First-principles data

| formula | system | functional | remark | ΔW_sep per solute atom (Rice-Wang), as-cleaved solute site, negative for embrittlement [eV] |
|---|---|---|---|---|
| In solute at the Σ5(310)[001] STGB in fcc Ir | areal solute density 1/0.94 nm⁻² | DFT-PBEsol | only its sign in r2SCAN was checked against measurements | -0.97 |